## Mo₃Si (Pm3̄n), point defect Co_Mo
PBEsol results
remark: it's magnetic in only some functionals
m_loc(Co defect), sign relative to the total moment of the cell: 0.00 μB

## Al₃Zr (I4/mmm), point defect Co_Al, the 4c Al site, D023 structure
RPBE results
m_loc(Co defect), sign relative to the total moment of the cell: 1.17 μB